DFT results

## (11-20) Cd3MgSeTe3 surface (space group P3m1), 4.5 Å thin film
PBEsol results
calculated smallest direct gap: 2.368 eV

## (010) CaSr2P4 surface (space group Fdd2), 4.3 Å thin film
r2SCAN results
calculated smallest direct gap: 1.629 eV

## Al3PtLa2 (space group R-3m)
r2SCAN results
density of states within about 0.4 eV of the Fermi level: 0.535 states/eV per atom

## Ca2Pd2Ga (space group C2/c), (010) surface, 5.6 Å film
HSE06 results
calculated band gap: 0.0 eV

## TaZrSrBaO6 (space group F-43m)
PBEsol results
transverse speed of sound in a polycrystal: 3.506 km/s
elastic Debye temperature: 485.6 K

## Ni9La2Sr (space group R-3m), neutral Ni vacancy (V_Ni) (site 2 of 3), supercell size: 36 atoms
PBEsol results
remark: doubtful
net spin moment of the cell: 1.643 μB

## Zn4HgCd3S8 (space group Pm), In-for-Cd substitution (In_Cd) (site 3 of 3), 1 in every 6 substituted
PBEsol results
substitution energy: 0.8 eV

## SnIn2ZnSr (space group I4mm)
HSE06 results
density of states within about 0.2 eV of the Fermi level: 0.208 states/eV per atom

## AlB2-type YSi2
HISS results
density of states within about 0.2 eV of the Fermi level: 0.508 states/eV per atom
mean Fermi velocity: 8.376 10⁵ m/s

## (100) AlGa2MgCa surface (space group I-4m2), 8.5 Å thin film
PBEsol results
surface energy: 1.0 J/m²

## Zr3Se2Te4 (space group P-3m1), neutral Se vacancy (V_Se), supercell size: 36 atoms
rVV10 results
density of states within about 0.4 eV of the Fermi level: 0.443 states/eV per atom

## Ga3NbZr4 (space group I4/mcm)
HSE06 results
volume: 19 Å³ per atom

## Zn5Ag5Ca2 (space group Pmmm), neutral Ca-on-Ag antisite (Ca_Ag) (next to 5 Ag, 3 Ca and 4 Zn), supercell size: 24 atoms
MS1 results
density of states within about 0.4 eV of the Fermi level: 0.403 states/eV per atom

## In3Cu4ScO8 (space group P2/m), neutral Sc-on-Cu antisite (Sc_Cu) (site 2 of 2), 32-atom supercell, referenced to the pure elements
SevenNet-0 (machine-learned potential) results
formation energy: -3.1 eV

## AlGa3P3As (space group Pmm2), Se-for-P substitution (Se_P) (site 3 of 6), 1 in every 12 substituted
HSE06 results
substitution energy: 1.1 eV

## La3GaSi (space group P21/m), (010) surface, 9.7 Å film
r2SCAN results
remark: doubtful: it includes the strain energy of another functional's geometry
surface energy: 0.9 J/m²

## Th2NAsO (space group P2/m)
PBEsol results
electron effective mass: 0.58 electron masses

## Zr2Si (space group I4/mcm), Nb substituting for Si, 1 in 8
r2SCAN+SOC results
substitution energy: 3.6 eV

## HfSiGe5C7 (space group Cm)
GFN1-xTB (tight binding) results
remark: doubtful
hole mass (harmonic mean over directions): 3.587 m_e

## MgSbSe2I (space group C2/m)
r2SCAN results
volume: 28 Å³ per atom

## La2CoAuC (space group P4/mmm)
PET-OMat-S (machine-learned potential) results
elastic constant C44: 18.98 GPa
Poisson's ratio (Hill average): 0.330
longitudinal speed of sound in a polycrystal: 3.979 km/s
transverse speed of sound in a polycrystal: 2.003 km/s
elastic Debye temperature: 242.1 K

## Al5Ga2P5As2 (space group Cm), neutral Al vacancy (V_Al) (site 5 of 5), supercell size: 28 atoms
AK13 results
remark: doubtful: the moment doesn't fit the electron count, so bands are partly filled on this k-mesh
net spin moment of the cell: 2.785 μB
largest spin moment on one atom: 0.310 μB

## Cd3Mg2SSe4 (space group Cm), neutral Se vacancy (V_Se) (site 2 of 4), 30-atom supercell, referenced to the pure elements
HSE06 results
remark: doubtful: it includes the strain energy of another functional's geometry
formation energy: 3.0 eV

## LiBr (space group P42/mnm), Te substituting for Br, 1 in 16
PET-OMat-S (machine-learned potential) results
substitution energy: 3.1 eV

## Zn6Ni (space group Cmcm), Cd-for-Zn substitution (Cd_Zn) (next to 2 Ni and 7 Zn), 1 in every 24 substituted
PBEsol results
density of states within about 0.4 eV of the Fermi level: 0.267 states/eV per atom

## (10-10) TlMg2 surface (space group P-62m), 14.1 Å thin film
rVV10+SOC results
calculated band gap: 0.0 eV

## SnLa5Ge2 (space group Fmmm)
r2SCAN+SOC results
density of states within about 0.4 eV of the Fermi level: 1.073 states/eV per atom

## Ti2WGe2 (space group P4/mbm)
r2SCAN results
lattice constant a: 6.636 Å
lattice constant c: 3.515 Å

## Cu4Ag (space group C2/m), Fe-for-Cu substitution (Fe_Cu), 1 in every 24 substituted
PBEsol results
density of states within about 0.4 eV of the Fermi level: 0.362 states/eV per atom
spin polarisation near the Fermi level: -21.51 %
net spin moment of the cell: 2.664 μB
largest spin moment on one atom: 2.755 μB

## Co8Mn3Si5 (space group Pm-3m), neutral Co vacancy (V_Co), 32-atom supercell, referenced to the pure elements
r2SCAN results
formation energy: 1.5 eV

## In3B3P5As (space group P3m1), Al substituting for In (site 2 of 3), 1 in 9
r2SCAN+SOC results
substitution energy: -1.4 eV

## Cd3Mg2STe4 (space group Cm), Au-for-Mg substitution (Au_Mg), 1 in every 6 substituted
r2SCAN results
lattice constant a: 7.753 Å
lattice constant b: 22.61 Å
lattice constant c: 4.483 Å
mean distance from the doped site to its nearest neighbour: 2.472 Å
change in volume per atom: -0.634 %